Computed values

We ran r2SCAN+SOC on Rb substituting for Ba in Ba2NiSbO6 (I4/mmm) (1 in 6) (remark: doubtful: the average over energy may be far from the value at the Fermi level itself, and can even change the other way) and found that its electronic density of states near the Fermi level (within about 0.4 eV) is 0.255 states/eV per atom.

When Ba7Bi3O2 (#139) is calculated with r2SCAN, the electronic density of states near the Fermi level (within about 0.4 eV) is 0.465 states/eV per atom.

When Co2Ru4Ge2Si (Amm2) is calculated with optB88-vdW, the electronic density of states near the Fermi level (within about 0.4 eV) is 1.136 states/eV per atom, the near-EF spin polarization is -29.86 % and the maximum atom-resolved spin moment is 1.520 Bohr magnetons.

We ran r2SCAN+rVV10 on V_{Zr}× (site 3 of 3) in N6YZr5 (#12) (36-atom host supercell) and found that its electronic density of states near the Fermi level (within about 0.4 eV) is 0.240 states/eV per atom.

We ran HSE06 on Co_{Fe} in Ba3Fe2NbO9 (#164) (1 of 4 replaced) and found that its electronic density of states near the Fermi level (within about 0.4 eV) is 0.079 states/eV per atom, its near-EF spin polarization is 99.48 %, its total spin magnetic moment of the cell is 17 Bohr magnetons and its maximum atom-resolved spin moment is 3.958 Bohr magnetons.

When Si_{Al} (site 4 of 4) in Al9NbTa2 (#139) (1 of 36 replaced) is calculated with r2SCAN, the electronic density of states near the Fermi level (within about 0.4 eV) is 0.160 states/eV per atom.

We ran r2SCAN+SOC on Y_{Ba} in BaMg2Si2 (#139) (1 of 5 replaced) and found that its electronic density of states near the Fermi level (within about 0.4 eV) is 0.321 states/eV per atom.

We ran BEEF-vdW on B2La2N2NiRh (#115) and found that its electronic density of states near the Fermi level (within about 0.4 eV) is 0.338 states/eV per atom.

We ran OFR2 on Cd3SnS2Se2 (Pmm2) and found that its electronic density of states near the Fermi level (within about 0.4 eV) is 0.124 states/eV per atom.

We ran HISS on Rh_{Mg}× (13-fold site) in AgMg6Rh (#139) (72-atom host supercell) and found that its electronic density of states near the Fermi level (within about 0.4 eV) is 0.294 states/eV per atom.

We ran OFR2 on Co10CuNi (#8) and found that its electronic density of states near the Fermi level (within about 0.4 eV) is 0.911 states/eV per atom, its near-EF spin polarization is -64.55 % and its maximum atom-resolved spin moment is 1.710 Bohr magnetons.

We ran HSEsol on V_{Ti}× (12-fold site) in B2Ti3 (#127) (30-atom host supercell) and found that its electronic density of states near the Fermi level (within about 0.4 eV) is 0.624 states/eV per atom.

When Pt_{Pd} in fcc Pd (1 of 27 replaced) is calculated with PBEsol, the electronic density of states near the Fermi level (within about 0.4 eV) is 1.731 states/eV per atom.

We ran HSE06+D3(BJ) on Ti substituting for Hf (site 2 of 2) in Hf2TaSnS8 (P3m1) (1 in 8) and found that its electronic density of states near the Fermi level (within about 0.4 eV) is 0.158 states/eV per atom.

When Mg substituting for Y in Y2BiO2 (I4/mmm) (1 in 10) is calculated with PBEsol, the electronic density of states near the Fermi level (within about 0.4 eV) is 0.135 states/eV per atom.

When Sc substituting for Ga in V2GaC (P63/mmc) (1 in 8) is calculated with r2SCAN+SOC, the electronic density of states near the Fermi level (within about 0.4 eV) is 0.592 states/eV per atom.

When Cu substituting for Co (next to 4 Co, 4 Mn and 4 Ni) in Mn2Co3Ni3 (P4mm) (16.7% Cu) is calculated with rev-vdW-DF2, the electronic density of states near the Fermi level (within about 0.4 eV) is 1.287 states/eV per atom, the near-EF spin polarization is 30.73 %, the total spin magnetic moment of the cell is 13.97 Bohr magnetons and the maximum atom-resolved spin moment is 2.639 Bohr magnetons.

When Ag3Al4Co4Cu3 (#2) is calculated with MGGAC, the electronic density of states near the Fermi level (within about 0.4 eV) is 0.554 states/eV per atom.

When Br_{S} (site 3 of 4) in ReS4Ta (#2) (1 of 24 replaced) is calculated with rVV10, the electronic density of states near the Fermi level (within about 0.4 eV) is 0.293 states/eV per atom.

When Sb_{Si} (site 2 of 2) in BaMg2Si2Sr (#99) (1 of 16 replaced) is calculated with TM (remark: doubtful), the electronic density of states near the Fermi level (within about 0.4 eV) is 0.294 states/eV per atom.

When Zn substituting for Mg (14-fold site) in Ca2Mg3Y (P4/mmm) (1 in 12) is calculated with HSE06, the electronic density of states near the Fermi level (within about 0.4 eV) is 0.715 states/eV per atom.

When InSTi2 (#160) is calculated with r2SCAN+SOC, the electronic density of states near the Fermi level (within about 0.4 eV) is 0.722 states/eV per atom.

When Mo substituting for Mn in MnAu3Al2 (C2/m) (1 in 6) is calculated with BLYP (remark: not the ground state; doubtful), the electronic density of states near the Fermi level (within about 0.4 eV) is 0.389 states/eV per atom, the near-EF spin polarization is -9.67 %, the total spin magnetic moment of the cell is 17.39 Bohr magnetons and the maximum atom-resolved spin moment is 3.856 Bohr magnetons.

We ran r2SCAN+rVV10 on AuGa4Pd3Sr2 (#115) and found that its electronic density of states near the Fermi level (within about 0.4 eV) is 0.473 states/eV per atom.

We ran r2SCAN on Y_{Nb} in D022 NbPd3 (1 of 9 replaced) and found that its electronic density of states near the Fermi level (within about 0.4 eV) is 0.444 states/eV per atom.

We ran LDA on V_{Ni}× (next to 11 Al and 1 Ni) in Al8Ni3 (#12) (33-atom host supercell) and found that its electronic density of states near the Fermi level (within about 0.4 eV) is 0.470 states/eV per atom.

We ran AM05 on a neutral Rh-on-La antisite in MgLaRh4 (F-43m) (24-atom cell) and found that its electronic density of states near the Fermi level (within about 0.4 eV) is 1.012 states/eV per atom.

When V_{Cu}× in Cu2La2Mg (#127) (30-atom host supercell) is calculated with PBEsol, the electronic density of states near the Fermi level (within about 0.4 eV) is 0.955 states/eV per atom.

We ran mBEEF on V_{N}× (site 1 of 3) in In5N3P2 (#160) (30-atom host supercell) and found that its electronic density of states near the Fermi level (within about 0.4 eV) is 0.145 states/eV per atom.

When HfN4Zr3 (#12) is calculated with LAK, the electronic density of states near the Fermi level (within about 0.4 eV) is 0.309 states/eV per atom.

We ran r2SCAN on Co2Sc7Se2 (#44) and found that its electronic density of states near the Fermi level (within about 0.4 eV) is 0.770 states/eV per atom.

When Ni_{Pd} in Mg5PdZn2 (#69) (1 of 4 replaced) is calculated with HSE06, the electronic density of states near the Fermi level (within about 0.4 eV) is 0.281 states/eV per atom.